DFT results

the Er2MgSi2(100) surface (P4/mbm, tetragonal) was studied in r2SCAN, where its surface energy σ equals 1.5 J m-2. Fm-3m Al(110) on P-4m2 AlGaAs2(100) [zincblende (110)] was studied in r2SCAN+rVV10, where its minimum interfacial distance equals 2.49 Å and its interface dipole (ID) equals -0.412 eV. P63/mmc Tb(0001) on R3m InSe(0001) was studied in r2SCAN+rVV10, where its minimum interfacial distance equals 2.69 Å and its interface dipole (ID) equals -1.76 eV. orthorhombic Rb2S3 (110)/rhombohedral Al6Ge5 (11-20) was studied in r2SCAN+rVV10, where its W_sep equals 0.811 J m-2, its minimum interfacial distance equals 2.20 Å and its interface dipole (ID) equals -1.11 eV. Within r2SCAN, PuGaSb2 (C2221) is found to have a relative mass increase Δm/m0 for the first Mg uptake step of 8.3 %. Ni2P (P-62m) was studied in r2SCAN, where its calculated density equals 7.54 g/cm^3, its energy above the convex hull of competing phases equals 33 meV per atom, its cohesive energy equals 4.72 eV/atom and its N(EF) equals 0.64 per eV per atom. In the lab, it shows a density of 7.33 g/cm³ (300 K). the junction between K0.5Ag0.5Nb0.5Sb0.5O3 and KTaO3, strained to GdScO3 (001) was studied in a dielectric-dependent hybrid + SOC, where its valence band offset ΔEv (positive if lower in the second layer) equals 0.135 eV, its calculated bandgap of the first layer equals 4.27 eV and its calculated bandgap of the second layer equals 3.80 eV. SiGe (100) covered by TaSi2 was studied in r2SCAN with HSE06 band edges, where its Schottky barrier to the conduction band equals 0.723 eV and its Schottky barrier to the valence band equals 0.311 eV. Within r2SCAN+rVV10, orthorhombic Cu3Sn (001)/rhombohedral TeO3 (11-20) is found to have a minimum interfacial distance of 1.94 Å and an interface dipole (ID) of -2.12 eV. P63/mcm Y5Si3(0001) on P63mc CdS(0001)A was studied in r2SCAN+rVV10, where its minimum interfacial distance equals 2.67 Å and its interface dipole (ID) equals -1.40 eV. Fd-3m MgCu2(110) on F-43m BeS(110) was studied in r2SCAN+rVV10 (remark: this method failed a lab check: work of separation), where its W_sep equals 0.999 J m-2. Within r2SCAN+rVV10, monoclinic MoTe2 (001)/cubic VH2 (110) is found to have a W_sep of 1.18 J m-2, a minimum interfacial distance of 2.64 Å and a contact potential difference Φ(film) − Φ(substrate) of 0.755 eV. the Ta2Se/monolayer PtS2 junction was studied in r2SCAN+rVV10, where its unrelaxed work of adhesion equals 0.359 J m-2, its interlayer distance equals 3.18 Å, its contact work function equals 3.80 eV and its VL shift on addition of the two-dimensional layer equals 0.957 eV. Within HSE06 + SOC, the junction between Si0.90625Ge0.0625Sn0.03125 and Ge, strained to Ge (001) is found to have a conduction band offset ΔEc (positive if lower in the first layer) of 0.642 eV, a valence band offset ΔEv (positive if lower in the second layer) of -0.449 eV, a calculated bandgap of the first layer of 0.522 eV and a calculated bandgap of the second layer of 0.716 eV. Within r2SCAN+rVV10, CdBr2 on WS2 is found to have an interlayer binding energy per unit area of 13.0 meV/Å², an interlayer distance of 3.51 Å and an interfacial dipole shift of -0.0479 eV. Within r2SCAN+rVV10, cubic Na (110)/tetragonal TiSb2 (101) is found to have a W_sep of 1.09 J m-2, a minimum interfacial distance of 2.97 Å and a contact potential difference Φ(film) − Φ(substrate) of -1.38 eV.